Calculated properties

HgZn2Se2Br2 [P-4m2, no. 115] / HSE06 / computed minimum direct band gap 2.02 eV
Cs2KSc3Hf2S10 [C2/m] / HSE06 / computed minimum direct band gap 3.03 eV
K2ThO3 [C2/c, no. 15] / HSE06 / computed minimum direct band gap 5.26 eV
Mg5TaO3N3 [Cm, no. 8] / HSE06 / computed minimum direct band gap 2.21 eV / computed E_gap with SO coupling 2.13 eV